Simulation summary

r²SCAN+rVV10 with HSE06 band edges predicts that P3121 GaAsO4(01-12) on R-3c Al2O3(01-12) has an E_v(GaAsO4) - E_v(Al2O3) of -0.295 eV and an E_c(GaAsO4) - E_c(Al2O3) of -3.18 eV. r²SCAN+rVV10 with HSE06 band edges gives Co2AlSi2(01-11) on a tetragonal BaTiO3(100) substrate (remark: this method failed a lab check: a barrier's change between two metals on one substrate) an electron barrier height of 0.101 eV and a hole barrier height of 3.18 eV. r²SCAN+rVV10 with HSE06 band edges predicts that a BaSiN2(010)/Ta2O5(100) junction has an E_v(BaSiN2) - E_v(Ta2O5) of 4.21 eV and an E_c(BaSiN2) - E_c(Ta2O5) of 3.66 eV. r²SCAN+rVV10 with HSE06 band edges gives a Na3As(0001)/rhombohedral GeTe(11-20) junction an E_v(Na3As) - E_v(GeTe) of -0.361 eV and an E_c(Na3As) - E_c(GeTe) of -0.350 eV. r²SCAN+rVV10 predicts that Mg(OH)2 on MoSTe has a binding energy per unit area of 15.0 meV Å⁻², a d_int of 2.73 angstrom and an interlayer dipole step of -0.149 eV. r²SCAN+rVV10 predicts that RbCl(100) on top of SrSi6N8(100) has a work of separation W_sep of 0.986 J m-2, a minimum atom–atom distance between film and substrate of 2.27 angstrom and a dipole potential step across the interface of -2.61 eV. r²SCAN+rVV10 predicts that the In(101)/Nb2O5(100) interface (remark: this method failed a lab check: a work of adhesion's change between two substrates) has a work of separation W_sep of 0.620 J m-2, a W_ad (capped at 2γ_metal) of 0.623 J m-2 and a wetting angle of 78.2 degrees. r2SCAN predicts that tetragonal Mo4FeB3 (molybdenum iron boride) [I4/mcm] has a ρ of 8.80 g/cm3, a formation energy ΔE_cp relative to the most competing phases of 24 meV/atom, a cohesion energy of 6.11 eV/atom and a density of states at the Fermi level of 0.47 per eV per atom. r2SCAN predicts that hexagonal Sc2Fe3Si (scandium iron silicide) [P63/mmc] has a misfit strain for the best symmetry-preserving match to Si(111) of 11.0 %, a smallest commensurate supercell area on Si(111) with at most 2% strain of 90 Å², a misfit strain for the best simple symmetry-preserving match to Si(111) of 22.9 % and a misfit strain for the best simple lattice match to Si(111) of 17.2 %. r²SCAN+rVV10 predicts that I-42d ZnCN2(110) on P63/mmc GaSe(0001) has a work of separation W_sep of 0.265 J m-2, a minimum atom–atom distance between film and substrate of 3.17 angstrom and a dipole potential step across the interface of 0.276 eV. r²SCAN+rVV10 gives La2BiO2(103) on top of Zr(10-11) a work of separation W_sep of 2.02 J m-2, a minimum atom–atom distance between film and substrate of 2.08 angstrom and a contact potential of -0.274 eV. r²SCAN+rVV10 with HSE06 band edges predicts that P21/m ZrS3(001) on P63/mmc CuAlO2(11-20) has an E_v(ZrS3) - E_v(CuAlO2) of -1.05 eV and an E_c(ZrS3) - E_c(CuAlO2) of -2.59 eV. r²SCAN+rVV10 predicts that a CoSi2(111) contact to WSSe monolayer (S side down) has an unrelaxed interfacial cleavage energy of 0.375 J m-2, an interlayer spacing at the contact of 3.10 angstrom, a WF of the contact of 5.29 eV and an E_vac(with sheet) − E_vac(without sheet) of -0.877 eV. r²SCAN+rVV10 with HSE06 band edges gives an Ag(110) contact to SnS monolayer (remark: this method failed a lab check: a barrier's change between two contacts, against spectra) an electron barrier height of 0.723 eV and a hole barrier height of 1.41 eV. r²SCAN+rVV10 with HSE06 band edges gives a Zn2V2O7(110)/AlN(10-10) junction an E_v(Zn2V2O7) - E_v(AlN) of -1.81 eV and an E_c(Zn2V2O7) - E_c(AlN) of -4.00 eV. r²SCAN+rVV10 with HSE06 band edges gives P4/nmm Bi2OS2(001) on Fd-3m Si(110), fit 4 an E_v(Bi2OS2) - E_v(Si) of -0.762 eV and an E_c(Bi2OS2) - E_c(Si) of -0.938 eV. r²SCAN+rVV10 predicts that ZnAl2O4(110) on top of Si(110) has a work of separation W_sep of 1.69 J m-2, a minimum atom–atom distance between film and substrate of 1.73 angstrom and a dipole potential step across the interface of -0.883 eV. HSE06 with r²SCAN's spin-orbit shift predicts that monolayer ZrSeS stacked on monolayer GaSe has a calculated band gap of GaSe of 2.98 eV and a calculated band gap of ZrSeS of 1.38 eV. r²SCAN+rVV10 predicts that ScPt3(100) on top of As2Te3(100) (remark: this method failed a lab check: work of separation) has a work of separation W_sep of 2.08 J m-2. r²SCAN+rVV10 predicts that PrH2(111) on top of PrSF(001) has a minimum atom–atom distance between film and substrate of 2.27 angstrom and a dipole potential step across the interface of -1.56 eV. r²SCAN+rVV10 gives hexagonal BN(0001) on top of GaF3(0001) a work of separation W_sep of 0.106 J m-2, a minimum atom–atom distance between film and substrate of 2.64 angstrom and a dipole potential step across the interface of -0.0960 eV. r²SCAN+rVV10 with HSE06 band edges predicts that PaAs2(001) on a ScF3(110) substrate, lattice match 2 (remark: this method failed a lab check: a barrier's change between two metals on one substrate) has an electron barrier height of 2.00 eV and a hole barrier height of 6.79 eV. r²SCAN+rVV10 with HSE06 band edges gives a Ca3AsN(100)/Si(110) junction an E_v(Ca3AsN) - E_v(Si) of 0.417 eV and an E_c(Ca3AsN) - E_c(Si) of 0.931 eV. r²SCAN+rVV10 gives Im-3m Ta(110) on Cc Cu2SiS3(010) a minimum atom–atom distance between film and substrate of 2.38 angstrom and a dipole potential step across the interface of 0.292 eV.